compound	symmetry	theory	result
tetragonal double perovskite strontium zinc tungstate	-	DFT (r2SCAN)	calculated band gap 3.41 eV
needle-like SrHfSe3	Pnma	r2SCAN+rVV10	volume 25.4 Å³ per atom
CuAgNa2F6	P2_1/c, No. 14	r2SCAN shifted to the HSE06 gap	calculated onset above band gap 0.07 eV; onset of direct absorption at 10 per μm 1.37 eV; direct absorption at 589 nm 51 per μm; efficiency of an ideal solar cell 0.5 μm thick by direct absorption 31.1 %
AuMnSe4	P2/m, No. 10	DFT (r2SCAN)	bulk modulus 36 GPa